[r2SCAN+rVV10] CsAg2As (I41/amd): formation energy from the elements = -0.17 eV atom⁻¹
[r2SCAN] MgAl₂O₄ (Pmma): net magnetic moment μ = 0.00 Bohr magnetons per atom